Calculated properties

r²SCAN gives TiMo2Ga2B4 in Immm a shear modulus of 165 GPa and a Young's modulus of 400 GPa. r²SCAN gives Pd4Be3P in P4/mmm a mean atomic volume of 13.0 Å³ per atom. r²SCAN predicts that a VNb10TiB24(10-10) slab in P-6m2, No. 187 has a surface energy of 2.73 J/m². r2SCAN+U gives CoK2Te3O12 in R-3m, No. 166 an energy required to liberate one O2 molecule of 0.17 eV per molecule and a mass loss as O2 in the first decomposition step of 2.2 %. r²SCAN gives LiCa3PtO6 in R-3c a highest magnetic moment on any atom of 0.32 Bohr magnetons, a magnetisation μ_0M of 0.09 T, a modulus of the electron spin polarization P(E_F) of 90 % and a lowest energy among non-FM spin configurations, referenced to FM of 17.4 meV per magnetic atom. r²SCAN gives IrFeSc4RbTe2 in P4/mmm, No. 123 a mean atomic volume of 26.0 Å³ per atom. r²SCAN predicts that a Rh2GeSb(110) slab in Pmc21, No. 26 has a surface energy of 1.28 J/m². r²SCAN gives HfZr2CTe in Pnma a mean atomic volume of 18.6 Å³ per atom. RPBE predicts that the (011) surface of Ba3O2Te in Immm (remark: on (011), next to Ba and O) has a dissociative adsorption barrier of gas-phase H2 (RPBE) of 0.17 eV, an E_TS for H2 dissociation in RPBE of 0.17 eV and a RPBE dissociative adsorption energy of H2 (adjacent fragments) of -0.46 eV. r2SCAN+rVV10 gives Ga3InSe5 in I212121, No. 24 a theoretical density of 5.18 g cm⁻³, an energy above the lowest-energy combination of other phases of 85 meV atom⁻¹ and an E_coh of 3.41 eV/atom. derived from a search for surface states (r2SCAN) gives Sr2AsO4Cl in Cmce, No. 64 a surface-to-bulk band gap ratio (semilocal DFT) of 98 %. HSE06 with spin-orbit coupling where it matters, averaged at 300 K, over all directions gives hexagonal Be3N2 a HSE06 mean hole effective mass m_h* of 1.18 mₑ. r²SCAN predicts that WY6O12 in R-3, No. 148 has an enthalpy of formation of -3.63 eV/atom. When WY6O12 (R-3) is measured, the formation enthalpy is -3.6515 eV/atom. r²SCAN predicts that interstitial H in TaMo7Ge4Si12 in P4/mmm has a H–host binding energy for a single guest atom of -0.68 eV, a volume change on inserting one H atom of 3.1 Å3 and a change in the cell's net magnetic moment due to a single hydrogen interstitial of 0.00 Bohr magnetons. r²SCAN predicts that Co3ErSi2 in P63/mmc, No. 194 has a K_0 of 188 GPa. r²SCAN gives Ga6MoTi in I41/amd, No. 141 an enthalpy of formation of -0.27 eV/atom. r2SCAN+rVV10 predicts that Al5In4Sb9 in I-4m2, No. 119 has a K_0 of 52 GPa. LDA predicts that a ScLa5(010) slab in Cmcm, No. 63 has a surface energy of 0.88 J/m². r²SCAN gives an In14PdGe6S28(001) slab in P1, No. 1 a surface energy of 0.28 J/m². r²SCAN predicts that an Ir2FeTi(110) slab in Fm-3m, No. 225 has a surface energy of 1.98 J/m². r2SCAN+rVV10 gives a BeCd3Te4(100) slab in P-43m, No. 215 a surface energy of 0.50 J/m². r²SCAN predicts that Au3Ag2Pt3B in P-62m, No. 189 has a theoretical density of 16.52 g cm⁻³, an E_coh of 4.37 eV/atom and a DOS(E_F) of 0.28 per eV per atom. r2SCAN+rVV10 gives NbPdBe7 in R-3m a K_0 of 157 GPa. r2SCAN+rVV10 predicts that a CdMg4S5(130) slab in I-4, No. 82 has a surface energy of 0.87 J/m².